Calculated properties

When Cu<sub>8</sub>Ti<sub>15</sub>IrO<sub>40</sub> in P1, no. 1 is calculated with HSE06 (remark: the magnetic order is undecided), the magnetic moment per atom is 0.02 μB/atom.
When BaTe<sub>2</sub>O<sub>6</sub> in Cmcm, no. 63 is calculated with r2SCAN0, the formation enthalpy is -1.65 eV/atom.
When CaZnSe<sub>2</sub> in P-4m2, no. 115 is calculated with r2SCAN+rVV10, the magnetic moment per atom is 0.00 μB/atom.
We ran r2SCAN+rVV10 on a (40-1)-oriented surface of In<sub>3</sub>Te<sub>2</sub>Se<sub>2</sub> in C2/m, no. 12 and found that its specific surface energy is 0.36 J/m^2.
When substitutional Si on the P site in W<sub>2</sub>O<sub>3</sub>(PO<sub>4</sub>)<sub>2</sub> in P2<sub>1</sub>/m, no. 11 is calculated with the study of a defect (r2SCAN, against HSE06's band edges, with one trapped carrier's self-interaction removed), the formation energy of the defect with the Fermi level at mid-gap, under growth conditions that favour it is 1.61 eV.
When a dilute Au dopant in CrB-type NbB is calculated with r2SCAN, the Nb-site substitutional solution enthalpy of Au is 3.16 eV, the solution energy of Au on the Nb site at saturation is 3.16 eV, the ΔV per Au-for-Nb substitution is 0.8 Å3 and the Au_Nb–vacancy binding energy is 1.19 eV.
When ZnHfF<sub>6</sub> in Fm-3m, no. 225 is calculated with PBE0, the magnetic moment per atom is 0.00 μB/atom.
We ran HSE06 on Mg<sub>2</sub>Al<sub>2</sub>Se<sub>5</sub> in P-3m1, no. 164 and found that its calculated bandgap is 2.04 eV.
When TlNO<sub>3</sub>-III is calculated with HSE06 with spin-orbit coupling where it matters, at 300 K, the m*<sub>DOS</sub>,e (HSE06) is 4.56 m_0.
When a (001)-oriented surface of RbAgSe<sub>4</sub> in P2<sub>1</sub>2<sub>1</sub>2<sub>1</sub>, no. 19 is calculated with r2SCAN+rVV10, the ionization potential is 4.37 eV.
We ran HSE06 on Sr<sub>9</sub>Sn<sub>3</sub>N<sub>2</sub> in P-3m1, no. 164 and found that its calculated bandgap is 0.00 eV.
When BaScO<sub>3</sub> in Pm-3m, no. 221 is calculated with r2SCAN+rVV10, the magnetic moment per atom is 0.20 μB/atom.